Calculated properties

With DFT (r2SCAN), we obtain for the Ta_Hf defect in monoclinic hafnia (P2₁/c, no. 14) (total magnetic moment 0 μB for q = +1 and 1 μB for q = 0) (remark: the host also self-traps holes; such values missed their lab check) a PL FWHM (0 K, hole capture, initial charge 0) of 0.52 eV. Calculations on Ga on N's site in wurtzite GaN (P63mc) (net spin 0 μB at charge +4 and 1 μB at charge +3) with HISS (remark: one charge is never the lowest (negative U); an unsure charge correction; such values missed their lab check) yield a full width at half maximum of the emission band at 0 K for electron capture at charge +4 of 0.41 eV and a PL FWHM (0 K, hole capture, initial charge +3) of 0.40 eV. Calculations on the Feᵢ defect in beta-silicon nitride (total magnetic moment 3 μB for q = +1 and 2 μB for q = 0) with DD-r2SCAN (remark: such values missed their lab check) yield a full width at half maximum of the emission band at 0 K for electron capture at charge +1 of 0.53 eV and a PL FWHM (0 K, hole capture, initial charge 0) of 0.55 eV. With hybrid DFT (HSE06), we obtain for the Bᵢ defect in 4H-silicon carbide (spin state with total moment 0 μB for defect charge +1 and 1 μB for defect charge 0, metastable form of the defect at charge +1) (remark: one charge is never the lowest (negative U); such values missed their lab check) a full width at half maximum of the emission band at 0 K for electron capture at charge +1 of 0.35 eV and a PL FWHM (0 K, hole capture, initial charge 0) of 0.46 eV. With hybrid DFT (HSE06), we obtain for the Auᵢ defect in α-quartz silicon dioxide (spin state with total moment 1 μB for defect charge 0 and 0 μB for defect charge -1, metastable form of the defect at charge -1) (remark: one charge is never the lowest (negative U); such values missed their lab check) a full width at half maximum of the emission band at 0 K for electron capture at charge 0 of 0.65 eV and a PL FWHM (0 K, hole capture, initial charge -1) of 0.61 eV. Calculations on Pt_Si–Hᵢ in silicon-I (total magnetic moment 0 μB for q = +1 and 1 μB for q = 0) with DD-r2SCAN (remark: such values missed their lab check) yield a full width at half maximum of the emission band at 0 K for electron capture at charge +1 of 0.08 eV and a PL FWHM (0 K, hole capture, initial charge 0) of 0.05 eV. With DFT (r2SCAN), we obtain for a vanadium interstitial in zinc-blende SiGe (ordered-alloy cell, spin magnetization 4 μB with defect charge +1 and 3 μB with defect charge 0, defect charge 0 taken in a metastable atomic arrangement) (remark: a lower electronic state was found; such values missed their lab check) a PL FWHM (0 K, hole capture, initial charge 0) of 0.08 eV. With HISS, we obtain for the Hf_Al defect in alpha-aluminum oxide (total magnetic moment 0 μB for q = +1 and 1 μB for q = 0) (remark: such values missed their lab check) a PL FWHM (0 K, hole capture, initial charge 0) of 0.74 eV.